At the r2SCAN+rVV10 level, the band of the O-H stretch of weakly hydrogen-bonded OH bonded to Si (mixed with the O-H stretch of hydrogen-bonded OH bonded to Hf; one mode per cell) at the reacting site after the step O-HfBr3* + H2O → O-HfBr2(OH)* + HBr (earlier: HfBr4 binds at O-H and loses Br as HBr) on (101)-oriented alpha-cristobalite SiO₂ with 4.9 Q3 Si-OH surface sites per nm² (1.6 nm² cell) (remark: not checked against measurements; the product may have lower forms) shows an absolute IR intensity A per cell (E-field perpendicular to the surface) of 80 km/mol.